| crystal | symmetry | theory | remark | energy of mixing from In3NAsSb and In3NPSb in the P3m1 structure [meV/atom] |
|---|---|---|---|---|
| In6N2AsPSb2 | Cm | WC | doubtful: it includes the strain energy of another functional's geometry | 0.187 |